- CCHCHCHC* → CHCHC* + CHC* step on Al-terminated D0₂₃ ZrAl3(110): harmonic transition-state theory on r²SCAN+rVV10//rev-vdW-DF2 (remark: the same calculation in rev-vdW-DF2 missed its lab check on barriers) lg(k_fwd/s⁻¹) at 200 °C -0.6, lg(k_fwd/s⁻¹) at 300 °C 1.7, lg(k_fwd/s⁻¹) at 400 °C 3.3, log10 of the reverse rate coefficient in s⁻¹ per surface site at 300 °C, for unit coverages of the reacting species 4.4